bare (110) surface of In0.5Ga0.5As, etch step *Ga + *AsH2 + HCl(g) → *Ga-Cl + AsH3(g) (HCl turning AsH2 into AsH3, with its Cl going to Ga; once the site has reacted with 2 HCl), 1.46 nm² cell by r2SCAN+rVV10 (remark: the alloy is an ordered stand-in) → length of the new Ga-Cl bond in the product 2.21 Å